With PBEsol, we obtain for the open step along [11-2] on the (111) surface of Pt (Fm-3m) (unreconstructed, one layer high, from the vicinal (243) surface with terraces 8.3 Å wide) a decrease in step formation energy per step period upon structural relaxation of 436 meV, a number of missing neighbors within 3.32 Å per step period, in excess of those of the terraces of 4, a period along the step edge of 4.80 Å and a height of the surface step of 2.26 Å.